First-principles data

delta′-NbN in P63/mmc, +1% biaxial strain in the (0001) plane / DFT (PBEsol) / a-axis lattice constant 2.987 Å / cell length c 5.474 Å / density ρ 8.394 g/cm³ / mean nearest-neighbor separation 2.202 Å / shortest center-to-vertex distance in the Nb coordination polyhedron 2.202 Å / distance from niobium to the furthest atom in its first coordination sphere 2.202 Å; vs measured: unstrained NbN (hexagonal): density = 8.4 g/cm³; unstrained NbN (δ (NbN II), hexagonal, P63/mmc): a = 2.968, c = 5.535 Å (X-ray powder diffraction)